Simulation summary

Ga₂GeO₅ in Cmcm / r²SCAN / density: 5.67 g/cm³ / energy above competing phases: 56 meV/atom / cohesive energy: 4.90 eV/atom; vs measured: Ga2GeO5 (Pnnm): density = 4.98 g/cm³
Pd₅Se₈ in F4̄3m / r²SCAN / density: 6.70 g/cm³ / energy above competing phases: 45 meV/atom / cohesive energy: 3.43 eV/atom / states at Fermi level: 0.31 per eV per atom
antiperovskite Sr₃SnO in Pm3̄m / r2SCAN+rVV10 / density: 4.92 g/cm³ / energy above competing phases: -65 meV/atom / cohesive energy: 4.17 eV/atom / states at Fermi level: 0.00 per eV per atom; vs measured: density = 4.78 g/cm³ (perovskite type)
indium monosulfide (InS) in Pnnm / r²SCAN / density: 4.91 g/cm³ / energy above competing phases: -37 meV/atom / cohesive energy: 3.38 eV/atom; vs measured: density = 5.18 g/cm³
ZrNb2C3 in P-3m1 / r²SCAN / density: 7.34 g/cm³ / energy above competing phases: 5 meV/atom / cohesive energy: 7.68 eV/atom / states at Fermi level: 0.27 per eV per atom
trisodium oxybromide (Na₃OBr) in Pm3̄m / r²SCAN / density: 2.93 g/cm³ / energy above competing phases: -6 meV/atom / cohesive energy: 3.04 eV/atom
Na₃ScCl₆ in P2₁/c / r2SCAN+rVV10 / density: 2.39 g/cm³ / energy above competing phases: -4 meV/atom / cohesive energy: 3.84 eV/atom
MnFe₂Al₃ in P4/mmm, no spin / r²SCAN / density: 5.87 g/cm³ / cohesive energy: 3.88 eV/atom / states at Fermi level: 1.306 per eV per atom
Y3Fe in Pnma, no spin / r²SCAN / density: 5.20 g/cm³ / cohesive energy: 4.05 eV/atom / states at Fermi level: 0.87 per eV per atom
Cu₂MgGeTe₄ in I4̄2m / r²SCAN / density: 5.36 g/cm³ / energy above competing phases: 28 meV/atom / cohesive energy: 3.14 eV/atom
Cu₃SiTe₄ in I4̄2m / r2SCAN+rVV10 / density: 5.99 g/cm³ / energy above competing phases: -9 meV/atom / cohesive energy: 3.52 eV/atom / states at Fermi level: 0.48 per eV per atom
Mg₂Ga₂Te₅ in P3̄m1 / optB86b-vdW / density: 5.07 g/cm³ / energy above competing phases: 18 meV/atom
SbAsS₃ in Pnma / r2SCAN+rVV10 / density: 4.11 g/cm³ / energy above competing phases: 36 meV/atom / cohesive energy: 3.23 eV/atom; vs measured: SbAsS3 (getchellite, P21/c): density = 4.02 g/cm³ (from X-ray cell)
Zn2SiTe4 in I-4 / r2SCAN+rVV10 / density: 5.46 g/cm³ / energy above competing phases: 14 meV/atom / cohesive energy: 2.93 eV/atom
RbMg₄As₃ in P4/mmm / r²SCAN / density: 3.23 g/cm³ / cohesive energy: 2.83 eV/atom
SrAg₁₀Al₂ in P4/nmm / r²SCAN / density: 8.34 g/cm³ / energy above competing phases: -7 meV/atom / cohesive energy: 3.04 eV/atom / states at Fermi level: 0.31 per eV per atom